DFT results

hexagonal ZnCaSi (space group P63/mmc) by r2SCAN → closest Zn–Si contact distance 2.42 angstrom, closest Ca–Zn contact distance 3.19 angstrom